First-principles data

| formula | case | theory | shortest central atom–ligand distance d(Ge–Cl) [Å] | longest center-to-ligand Ge–Cl distance [Å] | Ge–O distance [Å] | θ_Cl-Ge-Cl [°] | smallest ∠(Cl–Ge–O) [°] | maximum Cl-Ge-O angle [°] |
|---|---|---|---|---|---|---|---|---|
| gaseous GeCl2(OMe) | name: dichloro(methoxo)germanium | ωB97X-D3(BJ) | 2.141 | 2.161 | 1.763 | 109 | 105 | 108 |